uncovered (111) face of iridium, surface Ir atom (bonded to 9 Ir, and to Ti of the adsorbate; level with the adsorbate-free surface's top heavy atom) beside intact adsorbed TiF4, coverage 0.98 per nm² by RPBE ΔSCF on r2SCAN+rVV10 geometries (remark: its lab check passed, but had no case like this) → binding energy of the Ir 4f7/2 photoemission line (zero at the Fermi level, calibrated using one measured line) 60.39 eV, ΔEB(Ir 4f7/2) relative to the substrate line -0.42 eV